First-principles data

compound; symmetry; theory; mean distance from Se to its 8 nearest neighbours [Å]
orthorhombic Fr2Rb6Te3Se; Fmm2; r2SCAN meta-GGA; 3.619